Calculated properties

formula, system, method, remark, result
"thermal ALD of NiAl on Al-terminated NiAl(100) from Ni(dmap)2, then Al(CH3CH(CH2)CH3)3", "doses: 10 Pa for 2 s then 100 Pa for 10 s, with 5 s purges, dmap: 1-dimethylamino-2-propoxide", a mean-field microkinetic model on r²SCAN+rVV10//rev-vdW-DF2 (worse than guessing on published processes), "this model missed its lab check; growth from the precursor alone may be false; the precursor already loosens a ligand as it lands; the model has no sink for the precursor's carbon, so any that stays limits growth; saturation is unsure, as dense layers rebuild the surface; unlimited, CVD-like growth from an endless supply of gas, off the film's composition, with solid C favoured; not yet steady", net Al gain per ALD cycle at a substrate temperature of 300 °C 56000 atoms/nm²; net Ni gain per ALD cycle at a substrate temperature of 300 °C 37000 atoms/nm²
"thermal ALD of RuAl on Al/Ru-terminated RuAl(110) from Ru(EtCp)2, then AlH(CH3)2", "doses: 10 Pa for 2 s then 100 Pa for 10 s, with 5 s purges", a mean-field microkinetic model on optB88-vdW//rev-vdW-DF2 (worse than guessing on published processes), "this model missed its lab check; the model has no sink for the precursor's carbon, so any that stays limits growth; no growth of RuAl, with solid C favoured; that may be false, as this functional puts deposition too far uphill", net Al gain per ALD cycle at a substrate temperature of 100 °C 0.030 atoms/nm²; net Ru gain per ALD cycle at a substrate temperature of 100 °C 0.00 atoms/nm²; net Al gain per ALD cycle at a substrate temperature of 200 °C 0.00 atoms/nm²; net Ru gain per ALD cycle at a substrate temperature of 200 °C 0.00 atoms/nm²; net Al gain per ALD cycle at a substrate temperature of 300 °C 0.00 atoms/nm²; net Ru gain per ALD cycle at a substrate temperature of 300 °C 0.00 atoms/nm²
"thermal ALD of Ni2Al3 on Al-terminated Ni2Al3(10-11) using NiCl2, Al(CH3)3 and H2 in sequence", "doses: 10 Pa for 2 s then 100 Pa for 10 s then 100 Pa for 10 s, with 5 s purges", a mean-field microkinetic model on rev-vdW-DF2 (worse than guessing on published processes), "this model missed its lab check; growth may be false or begin too cold, as the functionals may put it too far downhill; growth from the precursor alone may be false; unlimited, CVD-like growth from an endless supply of gas, with solid C favoured; the amount may depend on the film's assumed reach", net Al gain per ALD cycle at a substrate temperature of 400 °C 52 atoms/nm²; net Ni gain per ALD cycle at a substrate temperature of 400 °C 34 atoms/nm²
"thermal ALD of CuAl2 on Al/Cu-terminated θ-CuAl2(101) from [CuCl]3, then AlI3, then H2", "doses: 10 Pa for 2 s then 100 Pa for 10 s then 100 Pa for 10 s, with 5 s purges", a mean-field microkinetic model on r²SCAN+rVV10//rev-vdW-DF2 (worse than guessing on published processes), "this model missed its lab check; growth may be false or begin too cold, as the functionals may put it too far downhill; growth from the precursor alone may be false; saturation is unsure, as dense layers rebuild the surface; no growth of CuAl2", net Al gain per ALD cycle at a substrate temperature of 100 °C 0.00 atoms/nm²; net Cu gain per ALD cycle at a substrate temperature of 100 °C 0.00 atoms/nm²; net Al gain per ALD cycle at a substrate temperature of 200 °C 0.00 atoms/nm²; net Cu gain per ALD cycle at a substrate temperature of 200 °C 0.042 atoms/nm²
"thermal ALD of ZrAl3 on Al-terminated D023-ZrAl3(110) from ZrF4, then Al(C2H5)3", "doses: 10 Pa for 2 s then 100 Pa for 10 s, with 5 s purges", a mean-field microkinetic model on optB88-vdW//rev-vdW-DF2 (worse than guessing on published processes), "this model missed its lab check; growth, with solid C favoured; the co-reactant alone keeps depositing its own metal; the outcome rests on a by-product's vapour pressure, which is very unsure", net Al gain per ALD cycle at a substrate temperature of 300 °C 3.1 atoms/nm²; net Zr gain per ALD cycle at a substrate temperature of 300 °C 0.81 atoms/nm²